DFT results

Task: estimate the PBE-1/2 result for GaSn₂TaO₈ in P2, no. 3.
Answer: band gap in PBE-1/2 4.67 eV